Computed values

Q: What does r2SCAN-D4//ωB97X-D3(BJ) give for gaseous Zn(NMe2) (name: (dimethylamido)zinc) (remark: not checked against measurements)?
A: The first vertical ionization energy is 7.38 eV, the adiabatic ionization energy is 7.16 eV, the EA (vertical) is 1.16 eV, the adiabatic EA is 1.35 eV and the vertical detachment energy (VDE) of the anion is 1.57 eV.

Q: What does ωB97M-V//ωB97X-D3(BJ) give for gaseous GeF4(OH2) (name: aquatetrafluorogermanium) (remark: not checked against measurements)?
A: The first vertical ionization energy is 13.94 eV, the EA (vertical) is 0.01 eV, the adiabatic electron affinity (anion is a weakly bound complex of fragments) is 1.66 eV and the negative-ion vertical detachment energy (ion made up of loosely held fragments) is 4.25 eV.

Q: What does ωB97M-V//ωB97X-D3(BJ) give for gaseous OsCl3 (name: osmium trichloride) (remark: not checked against measurements)?
A: The first vertical ionization energy is 9.47 eV, the adiabatic ionization energy is 8.92 eV, the EA (vertical) is 2.65 eV and the adiabatic EA is 3.09 eV.

Task: estimate the CCSD(T)//ωB97X-D3(BJ) result for gaseous WH2Cl (name: chlorodihydridotungsten) (remark: not checked against measurements).
Answer: first vertical ionization energy 8.56 eV, adiabatic ionization energy 8.43 eV, EA (vertical) 1.14 eV, adiabatic EA 1.61 eV and vertical detachment energy (VDE) of the anion 2.12 eV